Formula & Case & Theory & Bader charge of O (ground state) [e] \\
\hline
4H-SiC & O–O defect pair (O_C–O_C), 4H polytype, charge 0, on the C site with 4 Si at 1.88 to 1.90 Å, atom: O with 2 Si at 1.67 to 1.72 Å, part of the defect & r²SCAN & -1.66 \\